PBE run on BaSb in P41212 finished: cell volume per atom = 46 Å³ per atom
PBE run on Y2Ga3 in Fdd2 finished: cell volume per atom = 22 Å³ per atom
PBE run on Pu3Ru2Tl in P4/mmm finished: cell volume per atom = 22 Å³ per atom
r2SCAN run on Ti3Mo2As4 in Cm finished: cell volume per atom = 18 Å³ per atom
r2SCAN run on Sn₅N₂Se₁₀ in I4̄ finished: cell volume per atom = 41 Å³ per atom
r2SCAN run on CoTcO₃ in R3̄ finished: cell volume per atom = 10 Å³ per atom
HSE06 run on K₃NaO₂ in R3̄m finished: cell volume per atom = 20 Å³ per atom
r2SCAN run on Pr6Fe13In in I4/mcm finished: cell volume per atom = 20 Å³ per atom
r2SCAN+rVV10 run on Gd(OH)S in P6₃mc finished: cell volume per atom = 15 Å³ per atom
r2SCAN+rVV10 run on Na₂Rh₃As in R3̄m finished: cell volume per atom = 16 Å³ per atom
r2SCAN+rVV10 run on Ba₂ScTaS₆ in P3̄m1 finished: cell volume per atom = 24 Å³ per atom
r2SCAN+U run on NaFe₂(PO₄)₂ in Pmma finished: cell volume per atom = 11 Å³ per atom